Simulation summary

Task: estimate the binary-encounter-Bethe (BEB) theory on G0W0 levels//ωB97X-D3(BJ) result for gaseous YCp2Br (name: bromobis(cyclopentadienyl)yttrium) (remark: not checked against measurements).
Answer: electron collisional ionisation rate coefficient in a Maxwellian plasma with kT_e = 2 eV 1.5e-15 m³/s, electron collisional ionisation rate coefficient in a Maxwellian plasma with kT_e = 3 eV 1e-14 m³/s, electron collisional ionisation rate coefficient in a Maxwellian plasma with kT_e = 5 eV 5.7e-14 m³/s and electron collisional ionisation rate coefficient in a Maxwellian plasma with kT_e = 10 eV 2.6e-13 m³/s

Task: estimate the binary-encounter-Bethe (BEB) theory on G0W0 levels//ωB97X-D3(BJ) result for gaseous BCl3(NMe3) (name: trichloro(trimethylamine)boron) (remark: not checked against measurements).
Answer: electron collisional ionisation rate coefficient in a Maxwellian plasma with kT_e = 2 eV 4.8e-16 m³/s, electron collisional ionisation rate coefficient in a Maxwellian plasma with kT_e = 3 eV 4.3e-15 m³/s, electron collisional ionisation rate coefficient in a Maxwellian plasma with kT_e = 5 eV 3e-14 m³/s and electron collisional ionisation rate coefficient in a Maxwellian plasma with kT_e = 10 eV 1.6e-13 m³/s

Task: estimate the binary-encounter-Bethe (BEB) theory on G0W0 levels//ωB97X-D3(BJ) result for gaseous RuCl (name: ruthenium monochloride) (remark: not checked against measurements).
Answer: electron collisional ionisation rate coefficient in a Maxwellian plasma with kT_e = 2 eV 7.1e-16 m³/s, electron collisional ionisation rate coefficient in a Maxwellian plasma with kT_e = 3 eV 4.5e-15 m³/s, electron collisional ionisation rate coefficient in a Maxwellian plasma with kT_e = 5 eV 2.3e-14 m³/s and electron collisional ionisation rate coefficient in a Maxwellian plasma with kT_e = 10 eV 9.7e-14 m³/s

Q: What does binary-encounter-Bethe (BEB) theory on Hartree-Fock orbitals with an ωB97M-V threshold give for gaseous AsH2(hmds) (name: (bis(trimethylsilyl)amino)arsine) (remark: not checked against measurements)?
A: The electron collisional ionisation rate coefficient in a Maxwellian plasma with kT_e = 2 eV is 7.2e-16 m³/s, the electron collisional ionisation rate coefficient in a Maxwellian plasma with kT_e = 3 eV is 5.8e-15 m³/s, the electron collisional ionisation rate coefficient in a Maxwellian plasma with kT_e = 5 eV is 3.9e-14 m³/s and the electron collisional ionisation rate coefficient in a Maxwellian plasma with kT_e = 10 eV is 2.1e-13 m³/s.

Q: What does binary-encounter-Bethe (BEB) theory on Hartree-Fock orbitals with an ωB97M-V threshold give for gaseous Sb(NHMe)3 (name: tris(methylamido)antimony) (remark: not checked against measurements)?
A: The electron collisional ionisation rate coefficient in a Maxwellian plasma with kT_e = 2 eV is 7.6e-16 m³/s, the electron collisional ionisation rate coefficient in a Maxwellian plasma with kT_e = 3 eV is 5e-15 m³/s, the electron collisional ionisation rate coefficient in a Maxwellian plasma with kT_e = 5 eV is 2.9e-14 m³/s and the electron collisional ionisation rate coefficient in a Maxwellian plasma with kT_e = 10 eV is 1.4e-13 m³/s.

Q: What does binary-encounter-Bethe (BEB) theory on G0W0 levels//ωB97X-D3(BJ) give for gaseous GaCl(NH3) (name: amminechlorogallium) (remark: not checked against measurements)?
A: The electron collisional ionisation rate coefficient in a Maxwellian plasma with kT_e = 2 eV is 5.3e-16 m³/s, the electron collisional ionisation rate coefficient in a Maxwellian plasma with kT_e = 3 eV is 3.6e-15 m³/s, the electron collisional ionisation rate coefficient in a Maxwellian plasma with kT_e = 5 eV is 2e-14 m³/s and the electron collisional ionisation rate coefficient in a Maxwellian plasma with kT_e = 10 eV is 8.7e-14 m³/s.

Task: estimate the binary-encounter-Bethe (BEB) theory on Hartree-Fock orbitals with an ωB97M-V threshold result for gaseous GeF(hmds) (name: (bis(trimethylsilyl)amido)fluorogermanium) (remark: not checked against measurements).
Answer: electron collisional ionisation rate coefficient in a Maxwellian plasma with kT_e = 2 eV 5.4e-16 m³/s, electron collisional ionisation rate coefficient in a Maxwellian plasma with kT_e = 3 eV 4.7e-15 m³/s, electron collisional ionisation rate coefficient in a Maxwellian plasma with kT_e = 5 eV 3.4e-14 m³/s and electron collisional ionisation rate coefficient in a Maxwellian plasma with kT_e = 10 eV 1.9e-13 m³/s

Q: What does binary-encounter-Bethe (BEB) theory on G0W0 levels//ωB97X-D3(BJ) give for gaseous CoOI2 (name: diiodooxocobalt) (remark: not checked against measurements; a ground state's spin is unsure)?
A: The electron collisional ionisation rate coefficient in a Maxwellian plasma with kT_e = 2 eV is 5.5e-16 m³/s, the electron collisional ionisation rate coefficient in a Maxwellian plasma with kT_e = 3 eV is 4.2e-15 m³/s, the electron collisional ionisation rate coefficient in a Maxwellian plasma with kT_e = 5 eV is 2.5e-14 m³/s and the electron collisional ionisation rate coefficient in a Maxwellian plasma with kT_e = 10 eV is 1.1e-13 m³/s.

Q: What does binary-encounter-Bethe (BEB) theory on G0W0 levels//ωB97X-D3(BJ) give for gaseous SnOI (name: iodooxotin) (remark: not checked against measurements)?
A: The electron collisional ionisation rate coefficient in a Maxwellian plasma with kT_e = 2 eV is 5.6e-16 m³/s, the electron collisional ionisation rate coefficient in a Maxwellian plasma with kT_e = 3 eV is 4e-15 m³/s, the electron collisional ionisation rate coefficient in a Maxwellian plasma with kT_e = 5 eV is 2.2e-14 m³/s and the electron collisional ionisation rate coefficient in a Maxwellian plasma with kT_e = 10 eV is 9.8e-14 m³/s.

Task: estimate the binary-encounter-Bethe (BEB) theory on G0W0 levels//ωB97X-D3(BJ) result for gaseous MnH(CO) (name: carbonylhydridomanganese) (remark: not checked against measurements).
Answer: electron collisional ionisation rate coefficient in a Maxwellian plasma with kT_e = 2 eV 4.1e-16 m³/s, electron collisional ionisation rate coefficient in a Maxwellian plasma with kT_e = 3 eV 2.4e-15 m³/s, electron collisional ionisation rate coefficient in a Maxwellian plasma with kT_e = 5 eV 1.2e-14 m³/s and electron collisional ionisation rate coefficient in a Maxwellian plasma with kT_e = 10 eV 5.6e-14 m³/s

Task: estimate the binary-encounter-Bethe (BEB) theory on G0W0 levels//ωB97X-D3(BJ) result for gaseous EtC≡CEt (name: 3-hexyne) (remark: not checked against measurements).
Answer: electron collisional ionisation rate coefficient in a Maxwellian plasma with kT_e = 2 eV 3.9e-16 m³/s, electron collisional ionisation rate coefficient in a Maxwellian plasma with kT_e = 3 eV 3.1e-15 m³/s, electron collisional ionisation rate coefficient in a Maxwellian plasma with kT_e = 5 eV 2.1e-14 m³/s and electron collisional ionisation rate coefficient in a Maxwellian plasma with kT_e = 10 eV 1.1e-13 m³/s

Q: What does binary-encounter-Bethe (BEB) theory on G0W0 levels//ωB97X-D3(BJ) give for gaseous Bi(OH)2 (name: dihydroxobismuth) (remark: not checked against measurements)?
A: The electron collisional ionisation rate coefficient in a Maxwellian plasma with kT_e = 2 eV is 4.5e-16 m³/s, the electron collisional ionisation rate coefficient in a Maxwellian plasma with kT_e = 3 eV is 2.8e-15 m³/s, the electron collisional ionisation rate coefficient in a Maxwellian plasma with kT_e = 5 eV is 1.5e-14 m³/s and the electron collisional ionisation rate coefficient in a Maxwellian plasma with kT_e = 10 eV is 6.8e-14 m³/s.

Task: estimate the binary-encounter-Bethe (BEB) theory on G0W0 levels//ωB97X-D3(BJ) result for gaseous NbF5(PMe3) (name: pentafluoro(trimethylphosphine)niobium) (remark: not checked against measurements).
Answer: electron collisional ionisation rate coefficient in a Maxwellian plasma with kT_e = 2 eV 1.9e-16 m³/s, electron collisional ionisation rate coefficient in a Maxwellian plasma with kT_e = 3 eV 2.1e-15 m³/s, electron collisional ionisation rate coefficient in a Maxwellian plasma with kT_e = 5 eV 1.8e-14 m³/s and electron collisional ionisation rate coefficient in a Maxwellian plasma with kT_e = 10 eV 1.2e-13 m³/s

Task: estimate the binary-encounter-Bethe (BEB) theory on G0W0 levels//ωB97X-D3(BJ) result for gaseous Al(OH)2 (name: dihydroxoaluminium) (remark: not checked against measurements).
Answer: electron collisional ionisation rate coefficient in a Maxwellian plasma with kT_e = 2 eV 2.7e-16 m³/s, electron collisional ionisation rate coefficient in a Maxwellian plasma with kT_e = 3 eV 1.8e-15 m³/s, electron collisional ionisation rate coefficient in a Maxwellian plasma with kT_e = 5 eV 1e-14 m³/s and electron collisional ionisation rate coefficient in a Maxwellian plasma with kT_e = 10 eV 5e-14 m³/s

Q: What does binary-encounter-Bethe (BEB) theory on G0W0 levels//ωB97X-D3(BJ) give for gaseous triazole (name: 1,2,4-triazole) (remark: not checked against measurements)?
A: The electron collisional ionisation rate coefficient in a Maxwellian plasma with kT_e = 2 eV is 2e-16 m³/s, the electron collisional ionisation rate coefficient in a Maxwellian plasma with kT_e = 3 eV is 1.7e-15 m³/s, the electron collisional ionisation rate coefficient in a Maxwellian plasma with kT_e = 5 eV is 1.2e-14 m³/s and the electron collisional ionisation rate coefficient in a Maxwellian plasma with kT_e = 10 eV is 6.3e-14 m³/s.

Task: estimate the binary-encounter-Bethe (BEB) theory on G0W0 levels//ωB97X-D3(BJ) result for gaseous TiClBr (name: bromochlorotitanium) (remark: not checked against measurements).
Answer: electron collisional ionisation rate coefficient in a Maxwellian plasma with kT_e = 2 eV 4.1e-16 m³/s, electron collisional ionisation rate coefficient in a Maxwellian plasma with kT_e = 3 eV 3.3e-15 m³/s, electron collisional ionisation rate coefficient in a Maxwellian plasma with kT_e = 5 eV 2e-14 m³/s and electron collisional ionisation rate coefficient in a Maxwellian plasma with kT_e = 10 eV 9.5e-14 m³/s